Computed values

LiLuW2O8 (C2) by r²SCANh → ΔE_f -2.69 eV per atom
Ag3NiSeF3 (P6_3) by DFT (r2SCAN) → ΔE_f -1.18 eV per atom
alpha-K2AgF4 by DFT-PBE → ΔE_f -2.08 eV per atom
BiSeBr (P3m1) by r²SCAN+rVV10 → ΔE_f -0.63 eV per atom
TiSbI3Cl4 (P-3) by r²SCAN+D4 → ΔE_f -1.20 eV per atom
Na2FeS2 (Ibam) by DFT-PBE → ΔE_f -0.83 eV per atom
MgMn3Ni3Ir (R-3m) by DFT (r2SCAN) → ΔE_f -0.30 eV per atom
BeSn(BO3)2 (R-3) by DFT (r2SCAN) → ΔE_f -2.29 eV per atom
Rb2SrWO5 (Cmcm) by DFT-PBEsol → ΔE_f -2.30 eV per atom
Eu4Cr2N5H3 (Pmmm) by DFT (r2SCAN) → ΔE_f -0.90 eV per atom
AcTe2 (P4/nmm) by DFT-PBE → ΔE_f -1.42 eV per atom
NaLiSrFeN2 (P-4n2) by DFT (r2SCAN) → ΔE_f -0.33 eV per atom
PSCl3 (Pnma) by r²SCAN+D4 → ΔE_f -0.73 eV per atom
chalcopyrite MgGeAs2 by r²SCAN+rVV10 → ΔE_f -0.34 eV per atom
K2NiF4-type K2MnF4 by DFT (r2SCAN) → ΔE_f -2.98 eV per atom
Na2ZrCl6 (Pnnm) by DFT (r2SCAN) → ΔE_f -2.13 eV per atom; vs lab value: Na2ZrCl6 (P-3m1): formation enthalpy = -2.113 eV/atom (298 K)
Ba2CuO2Cl2 (P21/m) by r²SCAN+rVV10 → ΔE_f -2.33 eV per atom
G-phase Hf6Co16Si7 by DFT (r2SCAN) → ΔE_f -0.61 eV per atom
Li4Fe3F12 (C2) by r²SCAN+U → ΔE_f -2.85 eV per atom
Pr2O2(O2) (C2/c) by DFT (r2SCAN) → ΔE_f -2.94 eV per atom; vs lab value: Pr2O2(O2) (Fm-3m): formation enthalpy = -3.382 eV/atom (298 K)
Ba4CuO6 (I4/mmm) by DFT (r2SCAN) → ΔE_f -2.23 eV per atom
Mn2(CO3)(SO3) (Pmc2_1) by r²SCAN+U → ΔE_f -1.73 eV per atom
RbSrAlF6 (P3m1) by hybrid DFT (HSE06) → ΔE_f -3.64 eV per atom
CeCo4B (P6/mmm), ISPIN = 1 by DFT (r2SCAN) → ΔE_f -0.10 eV per atom